Calculations on a (11-20) slab of La3ZnN (R-3c, no. 167) (3.5 Å film) with PBEsol yield a WF of 2.70 eV.
With r2SCAN, we obtain for the (001) surface of PdTeI (P42/mmc) (8.4 Å film) a WF of 4.74 eV.
Calculations on a (100) slab of V10Mn (C2/m, no. 12) (13.7 Å film) with r2SCAN+rVV10 yield a WF of 3.95 eV.
Calculations on a (10-10) slab of FeCo3 (P-3m1, no. 164) (8.5 Å film) with PBEsol (remark: doubtful) yield a WF of 4.83 eV.
With SOGGA, we obtain for a (001) slab of RhPt2Pd8 (C2/m, no. 12) (17.7 Å film) a WF of 4.93 eV.
With rev-vdW-DF2, we obtain for the (001) surface of SrZnGa2 (Cmcm) (10.1 Å film) a WF of 4.14 eV.
Calculations on the (110) surface of PdAuSn (I4mm) (15.0 Å film) with LDA yield a WF of 4.98 eV.
With HISS, we obtain for a (110)-oriented film of Mn4FePtNi4 (about 9 Å thick (on the ordered crystal's own axes), with Pd for the outermost Mn) (remark: doubtful) a WF of 4.16 eV.